First-principles data

PBEsol predicts that Cd4STe3 (R3m) has a bulk modulus of 44 GPa.